Calculated properties

SrTiO3 (P4/mbm), +1.6% biaxial strain in the (110) plane, other dimensions held; GGA-PBEsol; calculated E<sub>g</sub> 1.73 eV [expt.: unstrained SrTiO3 (Pm-3m): band gap = 3.2 eV (298 K)]